First-principles data

compound  space group  case  functional  result
MnFeNi  P3m1  -1.5% uniaxial strain along [0001]  optB88-vdW  density of electronic states g(E) within roughly 0.2 eV on either side of the Fermi level 1.351 states/eV per atom; mean Fermi velocity ⟨vF⟩ 2.698 10⁵ m/s; strain-induced change in total energy 3.302 meV/atom; uniaxial stress (tension positive) -6.736 GPa
Ir4ZrGa3  Im-3m  -  LAK  density of electronic states g(E) within roughly 0.2 eV on either side of the Fermi level 0.640 states/eV per atom
orthorhombic WNbGeSi₃  Amm2  -  rev-vdW-DF2  density of electronic states g(E) within roughly 0.2 eV on either side of the Fermi level 0.268 states/eV per atom
tetragonal Ti₄ZrN₅  I4/m  uniaxial strain ∥ [100]: -4.5%  DFT (PBE)  density of electronic states g(E) within roughly 0.2 eV on either side of the Fermi level 0.401 states/eV per atom